DFT results

- SrAu$_2$O$_2$ (I4$_1$/amd): r²SCAN volume per atom 18 Å³/atom
- tin(IV) fluoride (F222): GGA-PBE E$_{form}$ -2.3 eV atom⁻¹ [lab value: SnF4 (I4/mmm): formation enthalpy -1188 kJ/mol (298.15 K)]
- La$_5$Cr$_3$Tc$_3$O$_{18}$ (Cm): r²SCAN calculated E$_g$ 1.4 eV
- Sc$_4$SnS$_3$ (P-6m2): GGA-PBE density 4.23 g cm⁻³, decomposition energy ΔE$_d$ (compound minus competing phases) -7 meV/atom, cohesive energy E$_c$ 5.20 eV atom⁻¹, Fermi-level density of states 0.48 per eV per atom
- CuBr3 (P-1): rev-vdW-DF2 volume per atom 26 Å³/atom
- Sr$_2$CrOsO$_6$ (Pmma): r2SCAN+U calculated E$_g$ 0.8 eV
- Y$_2$MnIrO$_6$ (P2$_1$/c): r²SCAN E$_{form}$ -2.6 eV atom⁻¹
- CsLiMn$_2$As$_2$ (P4/nmm): HSE E$_g$ (HSE06) 1.54 eV
- RhTe$_6$I$_3$ (R-3c): r2SCAN+D4 E$_{form}$ -0.2 eV atom⁻¹
- LiRuGe (Cmcm): r²SCAN volume per atom 13 Å³/atom
- chromium vanadate (Cc): r2SCAN+U+rVV10 fit to orders, Monte Carlo Curie temperature from exchange parameters fitted to energies of magnetic configurations 74 K
- Rb$_2$Sn(CO$_3$)$_2$ (R-3m): r²SCAN magnetization M 0.0 μB per atom
- KCoO$_2$ (P4/nmm): r2SCAN+U+rVV10 magnetization M 0.0 μB per atom
- Sc2PdSi2 (P4/mbm): r²SCAN E$_{form}$ -0.9 eV atom⁻¹
- Zr$_5$Ge$_3$C (P6$_3$/mcm): r²SCAN density 7.11 g cm⁻³, decomposition energy ΔE$_d$ (compound minus competing phases) -19 meV/atom, cohesive energy E$_c$ 6.26 eV atom⁻¹, Fermi-level density of states 0.58 per eV per atom
- KLa$_2$FeO$_4$ (P-3m1): r²SCAN (remark: the magnetic order is undecided) largest atomic magnetic moment 2.61 μB, saturation magnetization 0.24 T